r2SCAN+U predicts that SrMn2(P2O7)2 in P-1 has an n-type DOS effective mass of 4.9 m0, an effective density of states in the conduction band at 300 K of 2.7e+20 per cm³, a gap to the next-higher conduction band in the same spin channel of 0.38 eV, a hole effective mass mp* of 17 m0, a hole DOS effective mass of 9.3 m0 and an effective density of states in the valence band at 300 K of 7.1e+20 per cm³.